Formula & Symmetry & System & Theory & Hole effective mass (harmonic mean over directions) [mₑ] \\
\hline
ordered In0.5Ga0.5P & P3m1, No. 156 & +1.5% biaxial strain in the (0001) plane & GLLB-SC & 0.265 \\